DFT results

low-cristobalite SiO2(101) (single-silanol coverage: 4.9 nm⁻²), band of the Si-O stretch of O bonded to In and Si (one mode per cell) at the reacting site after the step O-H* + InMe3 → O-InMe2* + CH4, 1.6 nm² supercell / r²SCAN+rVV10 (remark: not checked against measurements; the product may have lower forms) / infrared intensity (per cell, field normal to the surface) 150 km/mol
H/Si(100)-(2×1) at 1 ML coverage (one H on each dimerized Si), band of the Si-H stretch of SiH bonded to three Si (3 modes per cell) at the reacting site after the step Si-H* + SiCl4 → Si-SiCl3* + HCl, 1.2 nm² supercell / GGA-PBEsol (remark: not checked against measurements; the product may have lower forms) / infrared intensity (per cell, field normal to the surface) 19 km/mol